{"compound": "AuSbS2", "space_group": "P-1", "method": "r2SCAN + SOC", "energy separation of the spin-split valence bands [meV]": 0.00, "k-linear spin-splitting coefficient of the valence band [eV Å]": 0.00, "conduction band spin-splitting energy [meV]": 0.00, "k-linear conduction-band spin-splitting coefficient [eV Å]": 0.00}
{"compound": "YCdIO6", "space_group": "P-31c", "method": "r2SCAN", "cell volume per atom [Å3/atom]": 13}
{"compound": "Cs2IrH4F10", "space_group": "P21/c", "method": "r2SCAN", "hull distance [meV atom⁻¹]": 0.0, "cohesive energy [eV per atom]": 3.66, "calculated density [g/cc]": 4.24, "E_form (SOC) [eV per atom]": -2.102}
{"compound": "Mg3RhAl3Si2", "space_group": "P-62m", "method": "r2SCAN", "average Mg Bader charge [e]": 1.61, "average Rh Bader charge [e]": -3.88, "average Al Bader charge [e]": 1.50, "average Si Bader charge [e]": -2.73}
{"compound": "C10H12ClN3O", "space_group": "P-1", "method": "r2SCAN+rVV10", "N 2p electron count per atom (filled states)": 3.6, "occupied N 2p band center relative to the valence band maximum [eV]": -5.29, "Cl 3p electron count per atom (filled states)": 5.7, "occupied Cl 3p band center relative to the valence band maximum [eV]": -0.33}
{"compound": "Sc2HfS4", "space_group": "Cmmm", "method": "r2SCAN", "400–700 nm absorption cross section per volume of a sphere in water in the small-particle limit [μm²/μm³]": 12, "700–1350 nm absorption cross section per volume of a sphere in water in the small-particle limit [μm²/μm³]": 26}
{"compound": "ScMgZrZn", "space_group": "P4mm", "method": "r2SCAN", "reflectance at 450 nm [%]": 56, "reflectance at 550 nm [%]": 56, "reflectance at 633 nm [%]": 59, "reflectance at 650 nm [%]": 58}
{"compound": "C12H11N3O", "space_group": "P21", "method": "r2SCAN+rVV10 shifted to the HSE06 gap", "refractive index at 589 nm at 47° to the c axis": 1.63, "refractive index along the b axis at 589 nm": 2.09, "refractive index for 589 nm light polarised at an angle of 21° to the a-axis": 2.68}
{"compound": "Mg7Si8O22(O2)", "space_group": "C2/m", "method": "r2SCAN", "elastic stiffness constant C46 [GPa]": -9.4}
{"compound": "LiInSe2", "space_group": "R-3m", "method": "r2SCAN", "elastic stiffness constant C11 [GPa]": 106, "elastic stiffness constant C12 [GPa]": 29.7, "elastic stiffness constant C13 [GPa]": 19.0, "elastic stiffness constant C33 [GPa]": 69.7, "elastic stiffness constant C44 [GPa]": 22.1, "elastic stiffness constant C14 [GPa]": -1.6}
{"compound": "KLiCN2", "space_group": "P2/c", "method": "r2SCAN shifted to the HSE06 gap", "RI (long-wavelength limit)": 1.74, "clamped-ion dielectric permittivity ε(∞)": 3.03, "n at 589 nm": 1.77, "static electronic birefringence": 0.276, "birefringence at a wavelength of 589 nm": 0.301, "νd": 34}
{"compound": "SrZn2Al4", "space_group": "Cmmm", "method": "r2SCAN", "Zn 3d electron count per atom (filled states)": 9.9, "EF-referenced center of mass of the occupied Zn 3d partial DOS [eV]": -7.74, "Al 3p electron count per atom (filled states)": 2.4, "EF-referenced center of mass of the occupied Al 3p partial DOS [eV]": -3.76}
{"compound": "RbTl2Np3O12", "space_group": "R-3m", "method": "r2SCAN shifted to the HSE06 gap", "RI at 589 nm (polarization ⊥ c)": 2.39, "refractive index nc at 589 nm": 2.21}
{"compound": "RhIrIn2", "space_group": "Pmmm", "method": "r2SCAN", "Bader volume averaged over Rh sites [Å³]": 17.8, "Bader volume averaged over Ir sites [Å³]": 20.0, "Bader volume averaged over In sites [Å³]": 14.3}
{"compound": "Pt3Bi4Te2", "space_group": "P31m", "method": "HSE06", "computed band gap [eV]": 0.0}
{"compound": "ZnPuF6·3H2O", "space_group": "P-1", "method": "r2SCAN+U", "magnitude of the spin contribution to the plutonium magnetic moment in the presence of SOC [μB]": 3.41, "total spin magnetization with SOC [μB per formula unit]": 3.85}
{"compound": "GaCr3S5", "space_group": "P1", "method": "HSE06", "computed band gap [eV]": 1.6}
{"compound": "Cs2CuSbCl6", "space_group": "Fm-3m", "method": "r2SCAN+rVV10", "Bader volume averaged over Cs sites [Å³]": 35.6, "Bader volume averaged over Cu sites [Å³]": 11.7, "Bader volume averaged over Sb sites [Å³]": 18.8, "Bader volume averaged over Cl sites [Å³]": 28.8}
{"compound": "Ti4NbPd3", "space_group": "P4/mmm", "method": "r2SCAN", "Ti 3d electron count per atom (filled states)": 2.8, "EF-referenced center of mass of the occupied Ti 3d partial DOS [eV]": -1.75, "Nb 4d electron count per atom (filled states)": 4.5, "EF-referenced center of mass of the occupied Nb 4d partial DOS [eV]": -1.47, "Pd 4d electron count per atom (filled states)": 9.2, "EF-referenced center of mass of the occupied Pd 4d partial DOS [eV]": -3.99}
{"compound": "Pa3UN7", "space_group": "Cmcm", "method": "r2SCAN", "E_form [eV per atom]": -1.9}
{"compound": "La2Ni3AgGe4", "space_group": "P-4m2", "method": "r2SCAN", "E_form [eV per atom]": -0.6}
{"compound": "Sc3Ru2IrAl3", "space_group": "P-62m", "method": "r2SCAN", "shortest Ir–Al distance [Å]": 2.56, "shortest Ru–Al distance [Å]": 2.58, "shortest Sc–Ir distance [Å]": 2.77}
{"compound": "Li2CdGeF8", "space_group": "Cmmm", "method": "r2SCAN", "cell volume per atom [Å3/atom]": 12}
{"compound": "CsRbMoSeS2", "space_group": "C2/m", "method": "r2SCAN+rVV10 shifted to the HSE06 gap", "refractive index along the b axis at 589 nm": 2.02, "refractive index for 589 nm light polarised at an angle of 20° to the a-axis": 2.24, "refractive index at 589 nm at 57° to the c axis": 3.35}
{"compound": "NiRu4Ir4", "space_group": "I4/mmm", "method": "r2SCAN", "bare Drude plasma energy [eV]": 5.38, "smallest principal Drude plasma energy ħω_p [eV]": 5.00, "Q_LSP (−ε′/ε″) at 633 nm": 0.74, "solar absorptance αs (opaque) [%]": 21, "visible light transmittance of a 10 nm film [%]": 9, "hyperbolic spectral bandwidth Δ(ħω) [eV]": 0.00}
{"compound": "Sr2AgAu3Zn4", "space_group": "P-4m2", "method": "r2SCAN", "bare Drude plasma energy [eV]": 5.22, "smallest principal Drude plasma energy ħω_p [eV]": 4.24, "first (lowest) plasmon energy [eV]": 8.56, "Q_LSP (−ε′/ε″) at 633 nm": 0.98, "solar absorptance αs (opaque) [%]": 25, "visible light transmittance of a 10 nm film [%]": 31}
{"compound": "Co2IrSi", "space_group": "F-43m", "method": "r2SCAN", "Ir magnetic moment [μB]": 0.26, "Si magnetic moment [μB]": -0.04}
{"compound": "MgPdIn", "space_group": "I4mm", "method": "r2SCAN", "bare Drude plasma energy [eV]": 6.32, "smallest principal Drude plasma energy ħω_p [eV]": 5.19, "first (lowest) plasmon energy [eV]": 11.58, "Q_LSP (−ε′/ε″) at 633 nm": 0.33, "solar absorptance αs (opaque) [%]": 36, "visible light transmittance of a 10 nm film [%]": 25}
{"compound": "V4O5(PO4)2", "space_group": "P1", "method": "r2SCAN+U", "elastic stiffness constant C45 [GPa]": 9.7, "elastic stiffness constant C46 [GPa]": 8.3, "elastic stiffness constant C56 [GPa]": -3.1}
{"compound": "BaCu2Al", "space_group": "P63/mmc", "method": "r2SCAN", "cell volume per atom [Å3/atom]": 23}
{"compound": "EuCo2Ga8", "space_group": "Pbam", "method": "r2SCAN", "average Eu Bader charge [e]": 1.23, "average Co Bader charge [e]": -0.56, "average Ga Bader charge [e]": -0.01}
{"compound": "Ga3Sn", "space_group": "Cmcm", "method": "r2SCAN", "hyperbolic spectral bandwidth Δ(ħω) [eV]": 0.00, "mean interband ε″ (800–2500 nm)": 68}